{"formula": "beta-Si₃N₄ (0001) (clean surface)", "case": "surface Si atom (bonded to 3 N, and to Cl of the adsorbate; 0.4 Å below the adsorbate-free surface's top heavy atom) beside intact adsorbed SiHCl3, surface coverage 0.67 nm⁻²", "xc": "PBEsol ΔSCF on r²SCAN+rVV10 geometries", "remark": "its lab check passed, but had no case like this; the surface is metastable, as it has a lower form; at best metastable, as a reacted form is lower", "Si 2p3/2 core ionization energy (relative to the vacuum level of the surface with no adsorbate, calibrated using one experimental peak) [eV]": 108.16, "EB(Si 2p3/2) − EB(substrate Si 2p3/2) [eV]": 1.44}
{"formula": "ordered Hf₀.₅Zr₀.₅O₂", "sg": "Pc", "case": "substitutional Co impurity at the Hf site (Co_{Hf}), polar orthorhombic phase, Hf and Zr in alternate (001) planes, charge 0, spin 5/2, about C1 symmetry, nucleus: O with 1 Hf at 2.02 Å, 1 Co at 2.09 Å and 1 Zr at 2.12 Å, 2.09 Å from the atom with the most spin", "xc": "HSE06", "remark": "a lower, rearranged state exists", "principal component of A(¹⁷O) with the smallest absolute value [MHz]": -7.54, "¹⁷O A-tensor eigenvalue of intermediate magnitude [MHz]": -9.65, "¹⁷O A-tensor eigenvalue of largest magnitude [MHz]": -19.4, "core correction A1c to the ¹⁷O Fermi-contact hyperfine coupling [MHz]": 3.74}